When CuTmSe2 (trigonal, P-3) is measured, the density is 7.04 g/cm³ (direct density measurement). At the r2SCANh level, trigonal CuTmSe2 (P3m1) shows a density of 7.21 g/cm³ and an energy above competing phases of -1 meV/atom.
According to HSE06, monoclinic UMgPb2O6 (P21/c) has a calculated least direct gap of 2.81 eV and a calculated band gap with spin-orbit coupling of 2.54 eV.